Simulation summary

At the LDA level, Ca3AsBr3 in Pm-3m shows a longitudinal acoustic velocity (polycrystalline average) of 4.577 km s⁻¹, an aggregate shear-wave velocity V<sub>S</sub> of 2.671 km s⁻¹ and an elastic Debye temperature θ<sub>D</sub> of 292.2 K.

According to PET-OMat-S (machine-learned potential), SiGe5C6 in P31m has a longitudinal acoustic velocity (polycrystalline average) of 8.210 km s⁻¹, an aggregate shear-wave velocity V<sub>S</sub> of 5.227 km s⁻¹ and an elastic Debye temperature θ<sub>D</sub> of 749.4 K.